Calculated properties

At the r²SCAN + spin-orbit coupling level, p-type conduction in BaAsS₃ (P2₁/c) shows a Seebeck coefficient (1e+18 cm⁻³ doping, 300 K) of 684 uV/K, a Seebeck coefficient (1e+19 cm⁻³ doping, 300 K) of 487 uV/K, a Seebeck coefficient (1e+20 cm⁻³ doping, 300 K) of 293 uV/K and a Seebeck coefficient (1e+21 cm⁻³ doping, 300 K) of 120 uV/K.
At the HSE06 + spin-orbit coupling level, holes in Ca4NF5 (Immm) shows a Seebeck coefficient (1e+18 cm⁻³ doping, 300 K) of 680 uV/K, a Seebeck coefficient (1e+19 cm⁻³ doping, 300 K) of 482 uV/K, a Seebeck coefficient (1e+20 cm⁻³ doping, 300 K) of 287 uV/K and a Seebeck coefficient (1e+21 cm⁻³ doping, 300 K) of 116 uV/K.